Calculated properties

G0W0@ωB97X-D3(BJ)//ωB97X-D3(BJ) predicts that gaseous Mo(O)HCl (name: chlorohydridooxomolybdenum) (remark: not checked against measurements) has an ionization energy of occupied level 7, counted from the highest, degenerate levels grouped of 13.2 eV, an ionization energy of occupied level 8, counted from the highest, degenerate levels grouped of 13.5 eV, an ionization energy of occupied level 9, counted from the highest, degenerate levels grouped of 14.3 eV, an ionization energy of occupied level 10, counted from the highest, degenerate levels grouped of 14.8 eV, an ionization energy of occupied level 11, counted from the highest, degenerate levels grouped of 24.8 eV and an ionization energy of occupied level 12, counted from the highest, degenerate levels grouped of 28.9 eV.

r²SCAN gives an O atom (bonded to 2 In and 2 Zn; to 1 In and 3 Zn without the defect; 2.98 Å from the defect) at interstitial H (charge -1; as H on metal; nearest metals Zn at 1.6 Å, Zn at 1.7 Å, In at 2.9 Å, In at 3.3 Å and Zn at 3.6 Å) in indium zinc oxide (amorphous, 2 In per 1 Zn) (remark: such values missed their lab check; a learned potential made the glass; usually not the lowest form at this charge; includes a lasting rearrangement of the glass; the sign means little, as η is near 1) an oxygen-17 quadrupolar coupling C_Q of -1.91 MHz and an EFG asymmetry parameter η of 0.99.